Simulation summary

HSE06 ΔSCF on r²SCAN geometries predicts that an O atom (of a hydroxyl; neighbours Zn at 1.94 Å (which has 4 O), Ga at 2.13 Å (5 O), In at 2.39 Å (6 O); H at 0.991 Å; 0.99 Å from the defect) at interstitial H (charge -1; as a hydroxyl; nearest metals Zn at 2.1 Å, Ga at 2.3 Å, Ga at 2.5 Å, In at 2.9 Å and In at 3.2 Å) in amorphous InGaZnO4 (cooled at 270 K/ps) (remark: a learned potential made the glass; metals trap two of the electrons, and in HSE06 such forms are almost never as stable as charge +1; includes a lasting rearrangement of the glass; without the cell's charged background, about 0.2 eV higher per unit of positive charge) has a ΔEB(O 1s) with respect to the pristine-film O average of 1.22 eV.